RPBE//r2SCAN+rVV10 predicts that the reaction I(g) → I(surface) on I-adsorbed Si(100) (θ = 10.2 I/nm², clean starting surface: p(2×2), buckled dimers) (periodic surface cell, 1.18 nm² in area) (remark: r2SCAN+rVV10 missed its lab check on metals; a rebuilt layer, which a real surface needn't reach) has an average ΔE of reaction over the coverage range from zero to the present coverage of -1.74 eV.